When C2/m Ni3Sn4(001) on F-43m AlAs(100) is calculated with r2SCAN+rVV10, the shortest distance across the interface is 2.34 Å and the interface dipole potential step ΔV is -0.418 eV.
We ran r2SCAN+rVV10 on PaIr3(110)/LaFeO3(100) and found that its shortest distance across the interface is 2.09 Å and its interface dipole potential step ΔV is -0.173 eV.
We ran r2SCAN+rVV10 on Au(111)/Cu3TaS4(110) and found that its shortest distance across the interface is 2.52 Å and its interface dipole potential step ΔV is 0.708 eV.
We ran r2SCAN+rVV10 on V(100)/HgCdTe2(001) [zincblende (100)] and found that its shortest distance across the interface is 2.62 Å and its interface dipole potential step ΔV is -0.515 eV.
We ran r2SCAN+rVV10 on YGa2(11-20)/Mg3BN3(10-10) and found that its shortest distance across the interface is 1.97 Å and its interface dipole potential step ΔV is 1.54 eV.
We ran r2SCAN+rVV10 on NdSb(100)/AlSb(110) and found that its shortest distance across the interface is 2.76 Å and its interface dipole potential step ΔV is -0.189 eV.
We ran r2SCAN+rVV10 on Pd2Si(0001)/GdInO3(11-20) and found that its shortest distance across the interface is 1.68 Å and its interface dipole potential step ΔV is 0.904 eV.
We ran r2SCAN+rVV10 on AlB2-type YSi2(11-20)/Cs2P3(111) and found that its shortest distance across the interface is 3.02 Å and its interface dipole potential step ΔV is 1.56 eV.